Computed values

Crystal; Symmetry; Functional; Formation enthalpy [eV/atom]
YGaCl; P-3m1; r2SCAN+rVV10; -1.64
PbNb2S2; P-3m1; PBE; -0.60